DFT results

Calculations on O vacancy in the vicinity of the a-InGaZnO4/a-SiO2 interface (z = 4.3 Å into a-SiO2 (z = 0 at interface 2), bonding neighbors: 2 Si) with TASK (remark: one site in one model; a metastable level in HSE06; not converged with the cell's size; the same calculation in HSE06 missed its lab check) yield a transition level above valence band of amorphous InGaZnO4 (+1/0) of 0.14 eV.
With HISS, we obtain for N_O + F near the interface of amorphous Al2O3 on amorphous InGaZnO4 (within non-crystalline InGaZnO4, 2.5 Å from interface no. 1) (remark: one site in one model; one charge is only metastable; the glass itself may hold the carrier; includes a wider rearrangement of the stack; the same calculation in HSE06 missed its lab check) a transition level above valence band of amorphous InGaZnO4 (+1/0) of 3.58 eV.